{"compound": "free-standing (001) slab of polar orthorhombic (Pca21) ZrO₂ with 6 cation layers", "system": "c polar, 53 Å² 1×2 cell, 2 × (OH⁻ on the P+ surface, H⁺ on the P− surface), 1 Ba replacing Zr in the outermost cation layer at P+, 1 oxygen vacancy per cell", "method": "LDA on r²SCAN+rVV10 geometries", "remark": "the same calculation in r2SCAN+rVV10 missed its lab check; includes a lasting rearrangement of the host", "E_seg of Ba referenced to the middle of the film, negative = favorable [eV per Ba]": -1.992}